First-principles data

rutile tin(IV) oxide (space group P4₂/mnm, no. 136), C atom occupying an O lattice site (C_O), charge +4, atom: O with 1 C at 1.43 Å and 2 Sn at 2.10 to 2.29 Å, 1.4 Å from the defect by PBEsol ΔSCF on r²SCAN geometries (remark: such values missed their lab check; metastable, as the same atoms form a lower defect; a lower, rearranged state exists) => binding-energy shift of the O 1s photoemission peak from its position in the defect-free material 3.17 eV
amorphous HfO2 on amorphous In3GaZn2O8, O atom (bonded to 1 H at 0.98 Å, 1 Ga at 1.93 Å and 1 In at 2.24 Å; bonded to the added H; 6.1 Å into the amorphous In3GaZn2O8 from the interface) at Sn on In's site with added H (charge +2; 4.4 Å into the amorphous In3GaZn2O8 from the interface) in a stack by HSE06 ΔSCF (remark: atoms' shifts narrowly missed their lab check; one small model of the interface) => O 1s chemical shift from the average binding energy in the bulk-like region of the amorphous In₃GaZn₂O₈ in the absence of the defect 2.49 eV